First-principles data

Q: What does HSE06 hybrid DFT give for CaGa4 [C2/m]?
A: The computed band-gap energy is 0.00 eV.

Task: estimate the HSE06 hybrid DFT result for the neutral S vacancy (VS) (site 2 of 2) in Pb4S3Se [P-1] (32-site supercell).
Answer: computed largest energy gap near the Fermi level 0.665 eV and computed E_gap (HOMO-LUMO) 0.665 eV

Q: What does r2SCAN meta-GGA give for V3C(100) [Pnma] (d_slab = 8.2 Å)?
A: The γ_surf is 3.50 J/m^2.

Task: estimate the AM05 result for the (110) surface of Sr2GeO4 [P21/m] (7.9 Å film).
Answer: electron affinity 0.55 eV

Q: What does r²SCAN+SOC give for neutral antisite Mo on the Zn sublattice (MoZn) in MoPd6Zn [P4/mmm] (32-atom supercell, referenced to the pure elements)?
A: The defect formation enthalpy ΔHf is 2.44 eV.

Task: estimate the TM result for a film, in (11-20) orientation, of Li2TlAsI6 (~11 Å thick, indexed on the ordered crystal's axes, outermost I replaced by Br) (remark: doubtful: a label or description may not fit the structure that was computed).
Answer: electron affinity 4.31 eV

Q: What does HSE06 hybrid DFT give for Sn substituting for As (SnAs) (site 2 of 2) in Be2Si2PAs3 [C2] (1 of 24 replaced)?
A: The computed largest energy gap near the Fermi level is 1.033 eV and the computed E_gap (HOMO-LUMO) is 0.000 eV.

Q: What does HSE06 hybrid DFT give for Ti3Ge(100) [Cmcm] (d_slab = 9.0 Å) (remark: doubtful: it includes the strain energy of another functional's geometry)?
A: The γ_surf is 2.50 J/m^2.